Task: estimate the DFT (r2SCAN) result for InPt2Tb [P63/mmc, No. 194].
Answer: plasma frequency 4.83 eV, rms Fermi velocity 6.03 ×10⁵ m/s, resistivity times mean free path 14.0 ×10⁻¹⁶ Ω m², lowest plasma frequency 4.35 eV, highest plasma frequency 5.05 eV and resistivity times mean free path along best axis 12.9 ×10⁻¹⁶ Ω m²

Task: estimate the r2SCAN+U result for SnVO(PO4) [P-1].
Answer: elastic constant (C45) 16.5 GPa, elastic constant (C46) 4.6 GPa and elastic constant (C56) 0.5 GPa